DFT results

| Formula | Symmetry | Case | Method | Change in total cell magnetization due to one vacancy [Bohr magnetons] |
|---|---|---|---|---|
| triclinic ordered Zn2Ga0.5Al2.5Se6 | P1, triclinic | neutral vacant zinc site (Va_Zn) | r2SCAN+rVV10 | 0.00 |